Computed values

Formula & Space group & Case & Functional & Result & measured \\
\hline
Mg2RhCoSb2 & C2/c & Ir substituting for Rh, 1 in 4 & HISS & average DOS within approximately ±0.4 eV of the Fermi level 0.231 states/eV per atom; near-E$_{F}$ spin polarization -1.25 %; cell spin magnetic moment 5.764 Bohr magnetons; largest on-site spin moment 1.808 Bohr magnetons & - \\
B2 MnPd & Pm-3m & - & r2SCAN & average DOS within approximately ±0.4 eV of the Fermi level 0.481 states/eV per atom; largest on-site spin moment 4.287 Bohr magnetons & MnPd (P4/mmm): ordered moment 4.4 μB (for Mn, neutron diffraction) \\
Sc3TiN4 & Cmmm & - & HSE03 & average DOS within approximately ±0.4 eV of the Fermi level 0.166 states/eV per atom & - \\
Pt2NiCuAl6 & Cm & Au substituting for Pt (next to 8 Al, 2 Cu and 1 Pt), 1 in 6 & HISS & average DOS within approximately ±0.4 eV of the Fermi level 0.152 states/eV per atom & - \\
Cu$_{3}$Pt$_{2}$ & P4$_{2}$/m, No. 84 & $\mathrm{Ga_{Pt}}$ defect, 1 in 12 & PBEsol & average DOS within approximately ±0.4 eV of the Fermi level 0.518 states/eV per atom & - \\
AlGa$_{6}$Y & P4/mmm, No. 123 & neutral $\mathrm{C_{i}}$ defect, 64-atom cell & HSE06 & average DOS within approximately ±0.4 eV of the Fermi level 0.335 states/eV per atom & - \\
CoNiPtSi3 & Pm & - & r2SCAN & average DOS within approximately ±0.4 eV of the Fermi level 0.244 states/eV per atom; energy of mixing ΔE$_{mix}$ (reference states: CoNi$_{2}$Si$_{3}$ and CoPt$_{2}$Si$_{3}$, both in space group P21/m) 11.25 meV/atom & - \\
O$_{6}$Ta$_{2}$Ti & P4$_{2}$/mnm, No. 136 & - & r2SCAN & average DOS within approximately ±0.4 eV of the Fermi level 0.385 states/eV per atom; near-E$_{F}$ spin polarization 46.03 %; largest on-site spin moment 0.944 Bohr magnetons & - \\